DFT results

At the r2SCAN+rVV10 level, the reaction Si-H* + SiH3(NiPr2) → Si-SiH3* + HNiPr2 (ligand exchange on a hydrogen-ended surface) on Si(111) slab whose topmost Si atoms each carry one H (in-plane supercell area of 1.15 nm²) shows a length of the new Si-Si bond in the product of 2.34 Å.
At the r2SCAN+rVV10 level, the reaction SiH2(g) + H* → SiH3* (insertion in a surface bond) at a surface Si atom on H-terminated Si(001)-(2×1) with one subsurface C atom directly below the reaction site (A = 2.36 nm² per surface cell) shows a formed Si-Si bond length in the final state (FS) of 2.35 Å and a new Si-H bond length in the product of 1.49 Å.